With r²SCAN+rVV10, we obtain for BuOH adsorbed on bare Mo(110) (coverage 0.89 per nm², intact) a shortest bond length between an O atom of the adsorbate and an Mo atom of the surface of 2.23 Å, a largest change in carbon-oxygen bond length on adsorption of 0.026 Å and a largest change in carbon-hydrogen bond length on adsorption of 0.012 Å.